DD-PBE0 on HSE06 geometries gives the Ni interstitial in monoclinic HfO2 (space group P21/c, no. 14) (charge -1, spin 1/2, about C1 symmetry, nucleus: Hf with 7 O at 2.10 to 2.29 Å and 1 Ni at 2.61 Å, 2.61 Å from the atom with the most spin) (remark: this charge is never the stable one) a Voronoi atomic spin population ρ of 0.034 electrons. r2SCAN+rVV10 gives the reaction Hf* + 4 F* + 4 CH4(g) → Hf vacancy + Hf(CH3)4(g) + 4 HF(g) at a top Hf atom (originally bonded to 6 F) on HfF4(100) (1.52 nm² cell) (remark: this method missed its lab check on which materials etch) an energy of the overall reaction per atom removed of 13.50 eV. r2SCAN on r2SCAN+rVV10 geometries predicts that a C atom (in C5H5Ru; bonded to H, 2 C and Ru; one of 5 alike) of the adsorbed product of the step RuCp2 → Ru(C5H5)* + C5H5* on pristine rhodium (111) substrate (adsorbate coverage of 1.01 per nm²) (remark: the product may have lower forms) has a C Bader charge (ground state) of -0.12 e, a C Bader charge (core-hole state, incl. hole charge) of -1.24 e and a Bader electrons gained by the adsorbate upon core-hole creation (overestimates the charge transfer) of 0.87. HSE06 on r2SCAN+rVV10 geometries gives polar orthorhombic (Pca21) ZrO2 with Ge on 6.25% of the cation sites ((001) film at -1% biaxial strain, one quasi-random Zr30Ge2O64 cell, uniform polarization reversal with the polar and spacer layers swapping roles) (remark: not checked against measurements) a ferroelectric switching barrier of 17.8 meV per formula unit.